DFT results

At the PET-MAD (a learned potential) level, oxygen on Rh(111) at -2.7% strain shows an O adatom adsorption energy (1/4 ML) of -2.72 eV, an oxygen adsorption energy for the coverage step from 1/4 to 1/2 ML of -2.23 eV, a differential E_ad of O (θ from 1/2 to 1 ML) of -0.854 eV and an O–surface stretching frequency at 1/4 ML of 538 cm^-1.